First-principles data

| crystal | case | functional | remark | areal density of N(film)–V(electrode) contacts [per nm²] | closest N(film)···V(electrode) contact [Å] | interatomic distance averaged over N(film)···V(electrode) contacts [Å] | areal density of Al(film)–V(electrode) contacts [per nm²] | closest Al(film)···V(electrode) contact [Å] | interatomic distance averaged over Al(film)···V(electrode) contacts [Å] |
|---|---|---|---|---|---|---|---|---|---|
| a shorted capacitor of wurtzite Al0.86B0.14N (0001) between V-ended VN(111) electrodes | 8 cation planes thick, ordered alloy with zigzag chains of the rarer cation, rock-salt VN strained to fit the film, single domain, at the interface that the polarization points away from | r2SCAN+rVV10 | not checked against measurements; an interface reacted | 19.7 | 2.05 | 2.25 | 23.3 | 2.60 | 2.96 |